PET-OMat-S (machine-learned potential) run on Cu3Al4 (space group R3m) finished: ΔEf = -0.06 eV per atom
rVV10 run on CaSb2F12 (space group C2), ultrathin sheet, 2 layers finished: E_vac − E_VBM = 10.73 eV
DFT-PBEsol run on Nb2WSi3C6 (space group P3m1), neutral C vacancy (site 5 of 6), 48-atom cell, from the pure elements finished: energy of formation = 0.71 eV
DFT-PBEsol run on ZrSnGe2Si4O16 (space group Cm) finished: atomic volume = 9.4 Å^3/atom
DFT (r2SCAN) run on Ti5RhCo4 (space group P4/mmm) finished: net magnetic moment μ = 0.43 μB/atom
DFT-PBEsol run on r-TiAl2, Sn replacing Ti, 1 in 8 finished: density of electronic states g(E) within roughly 0.4 eV on either side of the Fermi level = 0.531 states/eV per atom
DFT (r2SCAN) run on ScFe4Ga (space group F-43m), Hf replacing Sc, 1 in 4 finished: density of electronic states g(E) within roughly 0.4 eV on either side of the Fermi level = 0.777 states/eV per atom, spin polarization P close to the Fermi level = -33.92 %, total spin magnetic moment of the cell = 34.46 μ_B, maximum site-projected spin moment = 2.506 μ_B
DFT-PBEsol run on Hf4Pt4ZnCd3 (space group P-1) finished: calculated energy band gap = 0.00 eV
DFT-PBEsol run on Ba3SrAu4Sn4 (space group C2/m) finished: mean interatomic distance between barium and its 12 nearest neighbouring atoms = 3.609 Å, mean interatomic distance between strontium and its 12 nearest neighbouring atoms = 3.533 Å
hybrid DFT (HSE06) run on SrPt2InSb (space group P21/m), (010) surface, 9.0 Å film (remark: doubtful: the cells may differ in a second way, such as a distortion that only some of them made, so their differences needn't come from the stated change) finished: WF = 3.83 eV
SevenNet-0 (machine-learned potential) run on Ti6Ru4CuRh (space group I4/mmm) finished: vt (polycrystal) = 2.135 km/s, θD from elastic constants = 293.7 K
MACE-MPA-0 (machine-learned potential) run on SrMoF6 (space group R-3) finished: C44 = 38.36 GPa, Poisson's ratio (Voigt–Reuss–Hill average) = 0.316